Formula	Space group	System	Method	Remark	Calculated bandgap of the photodiode absorber [eV]
cubic ordered Mg0.75Zn0.25Te	P-43m, #215	-	HSE06, with r2SCAN's spin-orbit correction	-	2.56
rhombohedral YZnPO	R-3m, #166	-	HSE06, with r2SCAN's spin-orbit correction	-	2.04
RaPtS2	Cmcm	-	HSE06, with r2SCAN's spin-orbit correction	-	1.21
monoclinic AgBi3O6	P2/m, #10	-	HSE06, with r2SCAN's spin-orbit correction	-	1.50
rhombohedral La3BiS6	R-3, #148	wavelength: 405, thickness: 500, diameter: 20, bias: 1.2, gap: HSE06, bands: semilocal, shift: 0.39	HSE06, with r2SCAN's spin-orbit correction and a shift set by hand	with an input set by hand	2.81
NaInP2Se6	P-31c	wavelength: 213, thickness: 1000, diameter: 30, bias: 2, gap: HSE06, bands: semilocal	HSE06, with r2SCAN's spin-orbit correction	-	2.03
eulytine (bismuth orthosilicate)	-	-	HSE06, with r2SCAN's spin-orbit correction	-	4.72
orthorhombic Ag2BiO3	Pnn2, #34	-	HSE06, with r2SCAN's spin-orbit correction	-	1.53
orthorhombic Sr2ThO4	Pbam, #55	-	HSE06, with r2SCAN's spin-orbit correction	-	4.72
monoclinic GaSb3Se6	P21/m, #11	-	HSE06, with r2SCAN's spin-orbit correction	-	0.66
tetragonal barium tungstate	-	-	HSE06, with r2SCAN's spin-orbit correction	-	6.29
orthorhombic Zn2SiO5	Imm2, #44	-	HSE06, without spin-orbit coupling	-	4.40
Ba4BiAsO	I4mm	-	HSE06, with r2SCAN's spin-orbit correction	-	0.75
orthorhombic germanium diselenide	Fdd2, #43	-	HSE06, with r2SCAN's spin-orbit correction	-	2.52
AsTeS2	P1	-	HSE06, with r2SCAN's spin-orbit correction	-	1.48
orthorhombic SbO(AsO4)	P212121, #19	-	HSE06, with r2SCAN's spin-orbit correction	-	3.96
ilmenite-type CuVO3	R-3	wavelength: 1000, thickness: 2500, diameter: 30, bias: 5, gap: HSE06, bands: semilocal	HSE06, without spin-orbit coupling	-	1.58
CaAl2Ge2O8	P-3	-	HSE06, with r2SCAN's spin-orbit correction	-	5.67
stannite-type Cu2ZnSiTe4	-	-	HSE06, with r2SCAN's spin-orbit correction	-	0.87
tetragonal VBO4	I-4, #82	-	HSE06, without spin-orbit coupling	-	4.50
zinc blende Ge0.5Si0.5	-	-	HSE06, with r2SCAN's spin-orbit correction	-	1.04
cubic magnesium oxide	Fm-3m, #225	wavelength: 355, thickness: 2000, diameter: 80, bias: 5, gap: G0W0, bands: semilocal	G₀W₀@r2SCAN, without spin-orbit coupling	-	8.12
orthorhombic sodium orthovanadate	Pmn21, #31	-	HSE06, without spin-orbit coupling	-	5.75
alpha-strontium cyanamide	-	-	HSE06, with r2SCAN's spin-orbit correction	-	4.84